DFT results

compound & space group & method & remark & calculated fundamental gap from G0W0 without electron–hole interaction [eV] \\
\hline
Na₂Ti₃O₇ (sodium trititanate) & P2₁/m & G0W0@r2SCAN, before the exciton & - & 5.28 \\
cotunnite HfO2 & Pnma & G0W0@r2SCAN, before the exciton & - & 5.36 \\
La₂O₂Te (lanthanum oxytelluride) & I4/mmm & G0W0@r2SCAN, before the exciton & - & 3.33 \\
ZrMo2O8 & Pmn21 & G0W0@r2SCAN, before the exciton & - & 5.44 \\
ilmenite-type zinc metastannate & - & G0W0@r2SCAN, before the exciton & - & 3.74 \\
BaBi₂O₆ & P-31m & G0W0@r2SCAN, before the exciton & - & 3.34 \\
pyrochlore praseodymium stannate & - & G0W0@r2SCAN, before the exciton & 4f levels left out & 4.92 \\
Ba3Sc2O6 & I4/mmm & G0W0@r2SCAN, before the exciton & - & 3.80 \\
BaSn₃O₄ & P2₁/c & G0W0@r2SCAN, before the exciton & - & 2.56 \\
Sc2Ti3O9 & C2/m & G0W0@r2SCAN, before the exciton & - & 3.18 \\
HfGeO4 & I41/a & G0W0@r2SCAN, before the exciton & - & 6.86 \\
MgHfO₃ (magnesium hafnate) & R3c & G0W0@r2SCAN, before the exciton & - & 7.67 \\